{"compound": "SiO2 (amorphous, dried, strained and exposed Si, free OH: 1.4/nm²)", "system": "surface Si atom (bonded to 3 O, and to C of the adsorbate; 1.2 Å below the adsorbate-free surface's top heavy atom) beside reacted 3-hexyne (inserted into a surface Si-O bond), adsorbed at an areal density of 0.69/nm²", "method": "r2SCAN+rVV10", "remark": "one small patch, and a learned potential made the glass; the surface is metastable, as it has a lower form; other products may be lower", "distance from Si to its nearest bonded O neighbour [Å]": 1.64, "d_max(Si–O) [Å]": 1.67, "silicon–carbon bond distance to the adsorbate [Å]": 1.82}